Simulation summary

Calculations on the zinc–vacancy pair moving on the aluminum sublattice in AlN (path: the lowest for long-range travel within one plane, charge -4) with r2SCAN (remark: the pair may not be bound; a rival form or path lies close; not checked against measurements) yield a migration volume (positive if pressure raises the barrier) of -1.8 Å³, a slope of the migration barrier with tensile biaxial strain in the (001) plane of 89 meV/%, a slope of the migration barrier with tensile strain under uniaxial stress along [100] (minimum over orientations) of -33 meV/% and a slope of the migration barrier with tensile strain under uniaxial stress along [100] (maximum over orientations) of 130 meV/%. Calculations on the antimony–vacancy pair moving on the silicon sublattice in 4H-SiC (space group P6₃mc) (path: the lowest for long-range travel within one plane, charge +1) with HSE06 (remark: a rival form or path lies close; not checked against measurements) yield a migration volume (positive if pressure raises the barrier) of 11.6 Å³.